First-principles data

Calculations on a free-standing (110) film of 10 cation layers cut from zinc blende (F-43m) ZnO (pristine surface, indexed using lattice parameters 4.5, 4.5 and 4.5 Å) with r2SCAN+rVV10 (remark: not checked against measurements) yield a surface stress σs parallel to the 3.21 Å side of the cell (+ tensile, − compressive) of -1.47 N/m, a surface stress component perpendicular to the 3.21 Å axis (positive in tension) of -0.05 N/m and an absolute value of the shear surface stress τxy with x parallel to the 3.21 Å lattice vector of 0.00 N/m.